{"formula": "trigonal TiSi3TaC5", "sg": "P3m1", "case": "neutral missing titanium atom, 40 atoms per supercell", "xc": "r2SCAN+SOC", "electronic DOS in a window of about ±0.4 eV centered on the Fermi energy [states/eV per atom]": 0.197}
{"formula": "NiAs-type ScTe", "xc": "rev-vdW-DF2", "electronic DOS in a window of about ±0.4 eV centered on the Fermi energy [states/eV per atom]": 0.826}
{"formula": "monoclinic Ag3BiTe4", "sg": "C2/m", "case": "antimony atom occupying a tellurium lattice site (next to 4 Ag and 2 Bi), 1 of 12 replaced", "xc": "HISS", "electronic DOS in a window of about ±0.4 eV centered on the Fermi energy [states/eV per atom]": 0.360}
{"formula": "tetragonal ZrMnPt2", "sg": "P4/mmm", "case": "neutral platinum-on-zirconium antisite defect, 32 atoms per supercell", "xc": "DFT-PBEsol", "electronic DOS in a window of about ±0.4 eV centered on the Fermi energy [states/eV per atom]": 0.602, "DOS spin polarization near EF [%]": -52.27, "net magnetic moment of the simulation cell (spin only) [Bohr magnetons]": 25.93, "largest local spin magnetic moment μ_spin [Bohr magnetons]": 3.325}